DFT results

dissociation of adsorbed AlH(CH3)2Cl into adsorbed Al(CH3)2Cl and H on the Al/Rh-terminated RhAl(110) surface; rev-vdW-DF2; length of the breaking Al-H bond in the transition state 2.42 Å; magnitude of the imaginary frequency at the transition state in the rigid-slab approximation 143 cm-1; net Bader charge of the adsorbate at the transition state -0.06 e; ZPE correction to the forward barrier -0.03 eV
reaction AlH(N(CH3)2)* → Al(N(CH3)2)* + H* on Al-terminated RuAl(100); rev-vdW-DF2; length of the breaking Al-H bond in the transition state 3.22 Å; magnitude of the imaginary frequency at the transition state in the rigid-slab approximation 59 cm-1; net Bader charge of the adsorbate at the transition state -1.26 e; ZPE correction to the forward barrier -0.06 eV
the reaction AlHI* → AlI* + H* on Al/Co-terminated CoAl(110); rev-vdW-DF2; length of the breaking Al-H bond in the transition state 2.24 Å; magnitude of the imaginary frequency at the transition state in the rigid-slab approximation 335 cm-1; net Bader charge of the adsorbate at the transition state 0.55 e
reaction AlH* → Al* + H* on Al-terminated θ-CuAl2(001); rev-vdW-DF2; length of the breaking Al-H bond in the transition state 2.84 Å; magnitude of the imaginary frequency at the transition state in the rigid-slab approximation 295 cm-1; net Bader charge of the adsorbate at the transition state -0.58 e; ZPE correction to the forward barrier -0.06 eV